Simulation summary

BeGeSb₂ (I-42d, No. 122), (110) face, film 6.2 angstroms in thickness by r²SCAN => average nearest-neighbour interatomic distance 2.461 Å, film thickness measured between the outermost atomic centers 4.723 Å, minimum interatomic distance 2.390 Å